Simulation summary

DFT-r2SCAN gives the (100) face of CoCu5Al (#107) (film 3.9 angstroms in thickness) a work function of 4.32 eV.
DFT-r2SCAN gives the (001) surface of YPd4Sb2 (P42/mnm) (8.6 Å film) a work function of 4.54 eV.
DFT-r2SCAN gives the (10-10) face of Zr3IrGa5 (#189) (film 17.2 angstroms in thickness) a work function of 3.59 eV.
BEEF-vdW predicts that the (110) surface of ScTe (P4/nmm) (8.4 Å film) has a work function of 3.54 eV.
DFT-r2SCAN predicts that the (0001) surface of Ti3Mo2 (R-3m) (4.6 Å film) has a work function of 3.65 eV.
DFT-HSE06 predicts that a (100)-cut slab of Ca2Cu2Ga (about 8 Å thick, with barium in place of the outermost calcium) has a work function of 2.19 eV.
DFT-PBEsol gives the (110) face of HfNb2CN2 (#107) (film 11.1 angstroms in thickness) (remark: doubtful) a work function of 3.07 eV.
HSEsol gives the (010) face of BaLa5Sb6 (#12) (film 13.9 angstroms in thickness) a work function of 4.00 eV.